DFT results

With PET-MAD-S 1.6 (machine-learned potential), we obtain for TiTa2NbAl12 in Pmmm, no. 47 a B0 of 120 GPa. With LDA (VWN), we obtain for hafnium(III) nitride in P6_3/mmc, no. 194 (remark: doubtful) an average band velocity magnitude at EF of 5.015 10⁵ m/s. Calculations on ZrSeTe in P-6m2 with vdW-DF yield a heat of formation of -1.0 eV per atom. With PBEsol, we obtain for W5Ta in Cmmm, no. 65 a density of states within about 0.2 eV of the Fermi energy of 0.392 states/eV per atom. Calculations on IrAl3 in P-6m2 with PBE (remark: doubtful) yield an average band velocity magnitude at EF of 5.635 10⁵ m/s. With HSE06@PBE, we obtain for a two-dimensional (2D) nanosheet of magnesium diiodide (-1.6% in-plane uniaxial strain perpendicular to the shortest lattice vector) an electron affinity of 2.4 eV. With PBE, we obtain for KBiHf2O6 in Amm2 (+0.8% biaxial strain in the (001) plane) a largest Bi–ligand distance in the first coordination shell of 2.467 angstrom and a strain perpendicular to the (001) plane of -0.660 %. Calculations on SrCaNCl in R3m, no. 160 with PET-OMAD-S (machine-learned potential) yield a B0 of 55 GPa. With PET-OMat-S (machine-learned potential), we obtain for In2AsSb in P-4m2 an arithmetic mean of the Voigt and Reuss shear moduli of 20.96 GPa, a Young's modulus E in the Hill approximation of 54.26 GPa, a c11 of 77.59 GPa, a c12 of 20.69 GPa, a c13 of 34.50 GPa and a c33 of 60.73 GPa. Calculations on Mg2Cd2CaZnS6 in Cm with r²SCAN yield a lowest optical phonon frequency at Γ (imaginary shown as negative) of 45.57 cm^-1, an ε∞ (isotropic average) of 4.479 and an orientationally averaged refractive index in the long-wavelength limit of 2.116. Calculations on CdZnPBr in R3m, no. 160 with rev-vdW-DF2 yield a heat of formation of -0.4 eV per atom. With PBE, we obtain for Li3Ga in Fm-3m, no. 225 (under uniaxial strain of -1% in the [111] direction) a density of states within about 0.2 eV of the Fermi energy of 0.399 states/eV per atom, an average band velocity magnitude at EF of 8.089 10⁵ m/s, a strain energy of 0.295 meV atom⁻¹ and a uniaxial stress (+ tensile, − compressive) of -0.644 GPa. Calculations on SnGe4Si in P21 with MACE-MPA-0 (machine-learned potential) yield a θD from the mean sound velocity of 303.0 K. With LDA, we obtain for TiGeSi2O8 in Immm, no. 71 (under biaxial strain of +1% in the (100) plane) a hole effective mass (harmonic mean over directions) of 1.551 m_0. With r²SCAN, we obtain for GaAlNAs in Pmm2, no. 25 (+1.5% uniaxial deformation along [100], cell otherwise fixed) a mean NN distance of 2.111 angstrom, a shortest As nearest-neighbour distance of 2.358 angstrom and a largest As–ligand distance in the first coordination shell of 2.385 angstrom. With PET-OMAD-S (machine-learned potential), we obtain for ordered Ta0.5Nb0.5P in Pmm2, no. 25 (Pmm2 atomic arrangement with 12% mixed pairs) a heat of formation of -1.1 eV per atom.